amorphous MgAl2O4, one Ar atom, at one cell's lowest site, centred 2.36 Å from the nearest atom of the undisturbed glass, closest contact Ar to Mg 2.55 Å, at rest by r2SCAN+rVV10 (remark: a learned potential made the glass; bonds of the glass change) → net charge on the Ar atom by Bader partitioning -0.04 e, largest shift in position of a host atom 0.31 angstrom, host strain energy 0.26 eV
amorphous InGaZnO4, one Ar atom, at one cell's bottleneck, centred 1.95 Å from the nearest atom of the undisturbed glass, closest contact Ar to O 2.51 Å, at the transition state by r2SCAN+rVV10 (remark: a learned potential made the glass; bonds of the glass change; the gas only turns or shifts at the saddle; the barrier is only a lower bound for its path; a lower path may be missing; the top is approximate, as no saddle converged) → net charge on the Ar atom by Bader partitioning -0.05 e, largest shift in position of a host atom 0.80 angstrom, host strain energy 1.36 eV, strain energy not recovered on removing the gas 0.18 eV
CaMgSi₂O₆ (amorphous), one Ar atom, static geometry at the minimum-energy site of one simulation cell, centre 2.59 Å from the closest atom of the guest-free glass, closest contact Ar···O = 2.83 Å by r2SCAN+rVV10 (remark: a learned potential made the glass) → net charge on the Ar atom by Bader partitioning -0.02 e, largest shift in position of a host atom 0.25 angstrom, host strain energy 0.14 eV